First-principles data

Er3Si5 on GaP(001) | r²SCAN | specific interface energy γi -0.04 J/m^2
ZrH on β-Ga2O3(001) | r²SCAN | specific interface energy γi -3.54 J/m^2
Pt2Ga3 on a ZnO (0001) substrate | r²SCAN | specific interface energy γi 1.07 J/m^2
HfW2 on an In2AsP (110) substrate | r²SCAN | specific interface energy γi 0.53 J/m^2